DFT results

Q: What does r2SCANh give for CuMg24Cd7O31F (Cm)?
A: The volume is 12.7 Å³ per atom.

Task: estimate the r²SCAN result for ScTaC (Imma).
Answer: volume 15.4 Å³ per atom

Task: estimate the r2SCAN+rVV10 result for the (310) surface plane of La5InSe4 (I4/m, #87).
Answer: surface energy 0.73 J/m²

Q: What does r2SCAN, for its lowest face give for Ta3V14S32 (P-3m1, #164)?
A: The surface energy is 0.20 J/m² and the work function is 5.46 eV.

Task: estimate the r2SCAN+rVV10 result for MgW2O6 (P42/mnm).
Answer: volume 10.8 Å³ per atom

Q: What does r²SCAN give for CaPtSiO5 (Pbam)?
A: The formation energy is -2.18 eV per atom.

Q: What does r2SCAN+U give for Ag2MoO5 (P-1)?
A: The bulk modulus is 72 GPa.

Task: estimate the r²SCAN result for Ba11As4Se5 (P1, #1).
Answer: magnetic moment 0.00 μB per atom

Q: What does HSE06 with spin-orbit coupling give for B2SeS (R3m)?
A: The excess of the least direct gap over the band gap by HSE06 with spin-orbit coupling is 1.28 eV and the narrowing of HSE06's band gap by spin-orbit coupling is 0.02 eV.

Q: What does r²SCAN give for NaY11Zr3TcO24 (P1, #1)?
A: The volume is 14.5 Å³ per atom.

Q: What does r2SCAN+U give for the (001) surface plane of LaMn2AuTe2O12 (P-1, #2)?
A: The adsorption energy of H2O on a metal or metalloid ion is -0.88 eV and the adsorption energy of NH3 on a metal or metalloid ion is -2.05 eV.

Task: estimate the GGA-PBEsol result for Mg24Pt16Zn9 (R3m).
Answer: magnetic moment 0.00 μB per atom

Task: estimate the a learned potential, harmonic, on a structure that the potential relaxed and DFT didn't result for Sr3SnTe4 (Cmmm).
Answer: lowest optical phonon at Γ (negative if imaginary) by a learned potential 43 cm⁻¹, highest phonon at Γ without the LO shift by a learned potential 152 cm⁻¹, lowest phonon among the waves that double the cell (negative if imaginary) by a learned potential 35 cm⁻¹, most imaginary phonon (negative, or 0 if there is none) by a learned potential 0 cm⁻¹, top of the phonon spectrum by a learned potential 167 cm⁻¹ and mean phonon frequency by a learned potential 93 cm⁻¹

Task: estimate the r2SCAN+rVV10 result for PbTiO4 (P2/c).
Answer: shear modulus 71 GPa and Young's modulus 188 GPa

Q: What does r2SCAN+U+rVV10 give for PbMn4O7(SeO3) (P1, #1) (remark: the magnetic order is undecided)?
A: The magnetic moment is 0.12 μB per atom.

Q: What does r²SCAN give for Na26InNb7O32 (P1, #1)?
A: The bulk modulus is 71 GPa.